Calculated properties

Crystal, Space group, Method, Remark, Highest phonon wavenumber at q = 0 (without LO–TO splitting) [1/cm]
Rb2GeClBr3, Immm, r2SCAN meta-GGA, without LO-TO splitting, 125